Computed values

r2SCAN + spin-orbit coupling run on YPd2Sn (Fm-3m), r2SCAN structure (remark: the lattice has imaginary phonons at 295 K in one or more functionals) finished: ballistic-limit conductance per cross-sectional area, current crossing the (001) plane = 0.501 ×10¹⁵ S/m², ballistic-limit conductance per cross-sectional area, current crossing the (110) plane = 0.524 ×10¹⁵ S/m², ballistic-limit conductance per cross-sectional area, current crossing the (111) plane = 0.535 ×10¹⁵ S/m²
HISS run on interstitial N2 in amorphous Ga-Zn-O (Ga:Zn = 1:5), located by a void, where at net charge 0 it sits as N2 in molecular form, one N free of metal bonds and the other forming a 2.37 Å Zn–N bond, electron chemical potential at the CBM, referred to gaseous N2 (remark: a learned potential made the glass; not checked against measurements; without dispersion; one site in one model) finished: E_f (q = 0) = 1.59 eV
optB88-vdW//rev-vdW-DF2 run on reaction Ni(CH3CH(CH3)NCHCHNC(CH3)CH3)(iPr-dad)* → Ni(iPr-dad)* + CH3CH(CH3)NCHCHNC(CH3)CH3* on Ni/Si-terminated NiSi(111), iPr-dad: 1,4-diisopropyl-1,4-diazabutadiene (remark: the same calculation in rev-vdW-DF2 missed its lab check; close to its periodic image, so may depend on the cell's size; the barrier may be far too high, as the path may not begin at the reactant's lowest pose; no saddle was found on the path) finished: energy barrier of the proposed pathway from the adsorbed reactant = 0.82 eV
PBE0-D3(BJ)//ωB97X-D3(BJ) run on the gas-phase dissociation WF2(NH2) → WF2 + NH2 (remark: not checked against measurements; a ground state's spin is unsure) finished: bond dissociation energy D_0 = 3.92 eV
DD-r2SCAN run on HfO2 (Pca21), C on O's site next to interstitial H, in its lowest form at each charge (remark: not checked against measurements) finished: relaxation volume in charge state +1 with the Fermi level at the valence band maximum = 6.2 Å³, relaxation volume in charge state +1 with the Fermi level at the conduction band minimum = 8.1 Å³, change in formation energy per unit tensile biaxial strain in the (001) plane for charge state +1 with the Fermi level at the valence band maximum = -91 meV/%, rate of change of formation energy with axial tensile strain, stress applied along [100] only, charge +1, electron chemical potential at the valence band maximum = 14 meV/%
r2SCAN + Boltzmann transport with a constant mean free path run on tetragonal Au2Y3 (P4/mbm), r2SCAN lattice parameters and atomic positions (remark: not checked against measurements) finished: three-axis-averaged transverse orbital Δρ/ρ(0) at Bℓ = 100 T nm (ℓ the mean free path) = 2.9 %, three-axis-averaged transverse orbital Δρ/ρ(0) at Bℓ = 1000 T nm (ℓ the mean free path) = 61 %, longitudinal orbital MR (three-axis average, field × mean free path = 100 T nm) = 1.4 %, longitudinal orbital MR (three-axis average, field × mean free path = 1000 T nm) = 26 %
ωB97M-V//ωB97X-D3(BJ) run on gas-phase ion-pair formation e⁻ + V(O)Me3 → VMe3⁺ (rearranged) + O⁻ + e⁻ (remark: not checked against measurements; unsure, as CCSD(T) disagrees) finished: minimum energy thermochemically required for the reaction at 0 K = 11.30 eV
r2SCAN run on AlN, H_i-H_i complex, charge 0, C3v symmetry, atom: the other of the defect's two H, with 1 H and 3 Al as neighbours finished: Einstein wavenumber ν̃_E in the stiffest direction with the remaining atoms held fixed = 3066 cm⁻¹, ν̃_E (intermediate-stiffness axis, all other atoms fixed) = 1255 cm⁻¹, lowest principal Einstein frequency of the atom with the rest of the lattice held fixed = 1251 cm⁻¹
rev-vdW-DF2 run on adsorbate-free Cu(111) surface, ordered monolayer of the phosphonic acid C11H25O3P (R-PO(OH)2 → RPO3H* + ½ H2, R = undecyl), 5.21 × 10¹⁴ molecules/cm², 2 per cell (remark: this kind of calculation missed its lab check) finished: height of the monolayer's topmost atom above that of the uncoated surface, excluding hydrogen atoms = 15.4 Å
r2SCAN+rVV10//rev-vdW-DF2 run on Pt(cyclo[C(CH2)CHCHCHCH]) adsorbed on Si-terminated PtSi(011) (axes b < a < c) (remark: the same calculation in rev-vdW-DF2 missed its lab check) finished: ΔEf (vs. Pt(s), CH4(g), H2(g)) = 5.52 eV
PBEsol ΔSCF on r2SCAN+rVV10 geometries run on bare Mo(110) slab, Cl atom (bonded to Si, and to Mo of the surface; one of 3 alike) of intact adsorbed SiCl4, surface coverage 0.89 nm⁻² (remark: its lab check passed, but had no case like this; at best metastable, as a reacted form is lower) finished: Cl 2p3/2 core-electron binding energy (CEBE) from EF on a scale anchored to one measured line = 200.69 eV
r2SCAN run on amorphous In-Ga-Zn oxide (In:Ga:Zn = 4:1:1), O atom (bonded to 4 In; 3.31 Å from the defect) at interstitial H (charge -1; as H on metal; nearest metals In at 1.9 Å, Zn at 2.0 Å, In at 2.0 Å, Ga at 3.2 Å and In at 3.5 Å) (remark: such values missed their lab check; a learned potential made the glass; usually not the lowest form at this charge) finished: oxygen-17 quadrupolar coupling C_Q = 2.56 MHz, asymmetry ηQ of the quadrupole coupling tensor = 0.60
RPBE run on Pt, Ir_Pt (remark: the same calculation in PBEsol missed its lab check) finished: triply degenerate eigenvalue of the elastic dipole tensor (> 0 for dilatation of the crystal) = -1.9 eV
HSE06 on r2SCAN geometries run on low-density amorphous InGaZnO4 (4.75 g/cm³), Ga atom (bonded to 4 O; 2.95 Å from the defect) at an O vacancy holding one H (charge +1; as H on metal; the missing O was bonded to 1 In, 2 Ga and 1 Zn; nearest metals Ga at 1.9 Å, Ga at 2.2 Å, In at 2.3 Å, Zn at 2.5 Å and Ga at 3.0 Å) (remark: such values missed their lab check; a learned potential made the glass) finished: ⁷¹Ga NMR quadrupolar coupling parameter C_Q = -14.7 MHz
PBEsol run on wurtzite AlN with Zn on 16.7% of the cation sites and Hf on 16.7% of the cation sites, (0001) film at -3% biaxial strain, one quasi-random Al32Zn8Hf8N48 cell, single domain (remark: not checked against measurements) finished: C11 = 328 GPa, C12 = 162 GPa, C13 = 127 GPa, C33 = 314 GPa, C44 = 70 GPa
HISS run on alpha-quartz SiO2 (P3221), Sc on Si's site, net spin 1 μB at charge 0 and 0 μB at charge -1 (remark: such values missed their lab check) finished: Eem^vert (e⁻ capture, initial q = 0) = 5.17 eV, vertical photoionization energy for electron emission from charge state -1 = 8.25 eV, vertical emission energy for recombination of a valence band hole with the defect in charge state -1 = 0.73 eV, optical ionization energy (vertical) for hole detrapping from charge 0 = 3.81 eV
HSE06 ΔSCF run on SiO2-covered Si(001), Si atom (bonded to 1 F at 1.59 Å, 1 O at 1.62 Å and 2 Si at 2.32 to 2.33 Å; bonded to the added F; 1.3 Å into the Si from the interface) at a Si dangling bond (backed by two Si and one O) with added F (charge 0; 0.7 Å into the Si from the interface) in a stack (remark: atoms' shifts narrowly missed their lab check; one small model of the interface; the frozen core made Si's shifts 12% too large in test molecules) finished: Si 2p core-level shift relative to the mean binding energy inside defect-free Si = 1.81 eV
r2SCAN with semicore states run on amorphous In-Ga-Zn oxide (In:Ga:Zn = 5:1:6), 90 O atoms, defect-free, quenched sample 3 (remark: such values missed their lab check; a learned potential made the glass) finished: mean abs(C_Q) of O-17 over all sites = 2.99 MHz, average absolute ¹⁷O NQCC (C_Q) across the 24 sites bonded to 3 metal cations = 4.27 MHz, average absolute ¹⁷O NQCC (C_Q) across the 65 sites bonded to 4 metal cations = 2.55 MHz
HSE06 on r2SCAN geometries run on amorphous oxide of In and Zn in the atomic ratio 1:1, O atom (neighbours Zn at 2.05 Å (which has 4 O), In at 2.13 Å (5 O), In at 2.13 Å (5 O), In at 2.14 Å (6 O); 2.67 Å from the defect) at an O vacancy (charge 0; the missing O was bonded to 3 In and 1 Zn; nearest metals Zn at 1.9 Å, In at 2.1 Å, In at 2.2 Å, In at 2.7 Å and Zn at 3.3 Å) (remark: such values missed their lab check; a learned potential made the glass; the structure isn't a minimum in HSE06; it may ionize in a larger cell) finished: oxygen-17 quadrupolar coupling C_Q = -3.61 MHz, asymmetry ηQ of the quadrupole coupling tensor = 0.63
transition-state theory on r2SCAN+rVV10 run on W(110) (clean surface), reaction [C4H7O]* + HfCp2Me2 → Me* + [C4H7O]Hf(C5H5)2Me* (HfCp2Me2 = bis(cyclopentadienyl)dimethylhafnium) at a full inhibitor layer of butanal (bound by butanal → C4H7O* + ½ H2; 4.0 per nm²), less one molecule per cell,, cell footprint 1.48 nm², gas pressure set to 10 Pa (remark: not checked against measurements; with estimated vibrations) finished: lg(A/s⁻¹) for the forward reaction of the adsorbed reactant, T = 250 °C = 10.6, log10 of the first-order rate constant for reaction of the adsorbed species, in s⁻¹, at 250 °C = 1.4
RPBE//rev-vdW-DF2 run on HI adsorbed on the (010) surface of ScSi with mixed Sc/Si termination (lattice parameters c < a < b) (remark: the same calculation in rev-vdW-DF2 missed its lab check on binding energies) finished: adsorption Gibbs free energy ΔG_ads(T, p) at T = 200 °C and p = 10 Pa, harmonic approximation = 0.83 eV, adsorption Gibbs free energy ΔG_ads(T, p) at T = 300 °C and p = 10 Pa, harmonic approximation = 1.05 eV, adsorption Gibbs free energy ΔG_ads(T, p) at T = 400 °C and p = 10 Pa, harmonic approximation = 1.26 eV
PW6B95-D3(BJ)//ωB97X-D3(BJ) run on gas-phase oxygen transfer CoCp(CO) + N2O → CoOCp(CO) + N2 (remark: the same calculation in ωB97M-V missed its lab check on activation energies; part of the path wasn't followed, so the barrier may be higher) finished: enthalpy of the activated complex at 298 K relative to the separated-reactant asymptote (triplet route, elementary step 1 of 2) = 87.0 kJ/mol
B2GP-PLYP-D3(BJ)//ωB97X-D3(BJ) run on gaseous BCl2(NH2), name: aminodichloroborane (remark: not checked against measurements; the ion is at best metastable; a dipole-bound anion wouldn't show in this basis) finished: electron affinity E(optimized neutral) − E(optimized anion) = -0.70 eV
optB88-vdW//rev-vdW-DF2 run on monoclinic Al13Ru4 (C2/m) (remark: not checked against measurements) finished: formation free energy at 200 °C including harmonic vibrational contributions = -0.515 eV/atom, formation free energy at 300 °C including harmonic vibrational contributions = -0.512 eV/atom, formation free energy at 400 °C including harmonic vibrational contributions = -0.509 eV/atom